Relaxed structures from a DFT study of the aqueous cleavage of the In-O bond of InF2(H2O)-OIn(OH)2(H2O) (a cluster model of In2O3) by OH⁻; 3 further explicit waters, hydrolysis

They can include metastable forms and fragments. Learned potentials proposed many of the starting structures.

The products' complex (2 F, 13 H, 2 In and 9 O atoms, charge -1, singlet), relaxed in B3LYP-D4 in a continuum of water:
26
pbc="F F F"
O -0.559 -0.162 2.177
In 1.119 0.97 1.477
O 2.89 2.226 0.442
O 1.893 1.727 3.243
O 2.023 -0.665 0.524
In -1.522 -1.139 -1.753
O 0.299 -2.039 -0.761
F -3.068 -0.014 -2.611
F -0.73 -1.673 -3.616
O -2.186 -0.37 0.255
O -0.031 2.169 0.184
O -0.214 0.679 -1.878
O -2.602 -2.901 -1.37
H -0.27 -1.029 2.498
H 2.772 3.183 0.56
H -0.452 1.234 -2.637
H 3.76 2.032 0.828
H 0.988 -1.459 -0.258
H 0.047 -2.748 -0.149
H 2.743 -0.382 -0.058
H -0.181 1.305 -1.056
H -0.923 2.265 0.549
H -1.508 -0.331 1.047
H -2.954 -0.867 0.576
H 1.356 1.395 3.979
H -2.69 -3.407 -2.191
